{"compound": "*CH3O → *HCHO + *H on the Al/Ir-terminated IrAl(110) facet", "method": "rev-vdW-DF2", "C-H distance in the transition state (breaking bond) [Å]": 1.47, "magnitude of the transition state's imaginary frequency (rigid slab) [cm-1]": 760, "net Bader charge on the adsorbate in the transition state [e]": -0.71, "zero-point correction to the forward barrier [eV]": -0.14}
{"compound": "hydroxylated m-ZrO2(-111) slab carrying 4.5 bridging OH per nm²", "system": "Mo(C6H6)2 adsorbed, in-plane cell area 1.33 nm²", "method": "transition-state theory on r2SCAN+rVV10", "remark": "not checked against measurements; a structure isn't fully relaxed", "Arrhenius activation energy of molecular desorption (250 °C) [eV]": 0.81, "log10 of the prefactor of molecular desorption in s⁻¹ (250 °C)": 16.4, "log10 of the rate constant of molecular desorption in s⁻¹ (150 °C)": 6.8, "log10 of the rate constant of molecular desorption in s⁻¹ (250 °C)": 8.6, "log10 of the rate constant of molecular desorption in s⁻¹ (350 °C)": 9.9, "log10 of the rate constant of molecular desorption in s⁻¹ (450 °C)": 10.7}
{"compound": "amorphous SiO2 with 4.1×10¹⁴ OH/cm²", "system": "reaction [C5H8N2]H* + RuO4 → [C5H8N2]ORuO2(OH)* at a full inhibitor layer of 1,3-dimethylimidazol-2-ylidene (bound by IMe + H* → C5H9N2*; 0.7 per nm²), in-plane cell area 1.45 nm²", "method": "HSE06-D3(BJ)//r2SCAN+rVV10", "remark": "not checked against measurements; one patch of a glass that a learned potential made; the slab has a lower form", "transition-state energy (relative to the separated reactants) [eV]": 0.42, "activation barrier (from the adsorbed state) [eV]": 1.04, "reaction energy (from the separated reactants to the adsorbed products) [eV]": -2.57}
{"compound": "gas-phase dissociation C5Me5 → C9H12 (SMILES CC1=C(C)C(C)=C(C)[C]1) + CH3", "system": "parent molecule: pentamethylcyclopentadienyl radical", "method": "B2GP-PLYP-D3(BJ)//ωB97X-D3(BJ)", "remark": "not checked against measurements", "bond dissociation energy at 0 K [eV]": 4.45}